Calculated properties

| formula | space group | functional | remark | effective mass of electrons [m₀] |
|---|---|---|---|---|
| Mn₂GeS₄ | I4̄2m | DFT-r2SCAN | doubtful: it relaxed to a cell whose proportions differ from the given one's by over 8% | 1.01 |
| SrZnC₂O₆ | R3̄ | mBEEF | - | 0.95 |
| Ag₂TaNb₅O₁₆ | P1 | vdW-DF2 | doubtful | 1.84 |
| Ba₂MgSeO₆ | Fm3̄m | DFT (LDA) | - | 0.30 |
| Cs₅AuBr₄ | I4/mmm | TASK | - | 0.56 |
| MgCuInTe₃ | Cm | optPBE-vdW | - | 0.08 |
| Sr₂AuAs | R3m | DFT-PBEsol | doubtful: the gap is so narrow that the bands may be inverted | 0.38 |
| Li₆NO₅I | F4̄3m | DFT-PBEsol | - | 0.93 |
| Zn7SeS5Te | Cm | r²SCAN+D3(BJ)-ATM | - | 0.17 |
| FrRuCl₆ | R3̄ | HSE12 | not the ground state; doubtful | 2.21 |
| Cs₂PtH₄ | I4/mmm | DFT-r2SCAN | - | 0.54 |
| InFeCl₆ | P1̄ | r²SCAN+rVV10 | doubtful | 2.57 |
| Li₂SnS₃ | Imm2 | EV93 | doubtful | 0.46 |
| NbCoPb | F4̄3m | DFT-PBEsol | - | 1.33 |
| NbOIBr | P1 | rVV10 | doubtful | 0.98 |
| Al₂Ga₂PAsSb₂ | Amm2 | TM | doubtful: the cell isn't fully relaxed | 0.15 |
| ScTaO₄ | C2/m | r²SCAN+D3(BJ) | - | 0.94 |
| Li₄ZnN₂ | R3̄m | DFT-r2SCAN | - | 0.62 |
| HgMg₃STe₃ | P3m1 | DFT-HSE06 | - | 0.14 |
| Rb₂MgO₂ | Ibam | DFT-r2SCAN | - | 0.36 |
| Cu₃VS₂Te₂ | Cmm2 | DFT (LDA) | doubtful | 1.31 |
| ScInAl₂N₄ | P2/m | mBJ | doubtful | 0.73 |
| In₂Ga₂SbAs₃ | Cm | DFT-HSE06 | - | 0.03 |
| VMnAl₂ | F4̄3m | DFT (LDA) | doubtful: the gap is so narrow that the bands may be inverted | 0.80 |